First-principles data

Sn2GeSi7 (R3m)
functional: PET-OMAD-S (machine-learned potential)
lowest zone-center optical phonon frequency (negative if imaginary): 41.61 cm-1
average lattice thermal conductivity at 300 K: 26.48 W m-1 K-1
κL perpendicular to c at 300 K: 32.23 W m-1 K-1
c-axis lattice thermal conductivity at 300 K: 14.97 W m-1 K-1
mean κ_lat of the monoisotopic crystal at T = 300 K: 29.31 W m-1 K-1

SeS (P1), -1.5% biaxial strain in the (010) plane
functional: r2SCAN+D3(BJ)
remark: doubtful: it relaxed to a cell whose proportions differ from the given one's by over 8%
lowest zone-center optical phonon frequency (negative if imaginary): 61.23 cm-1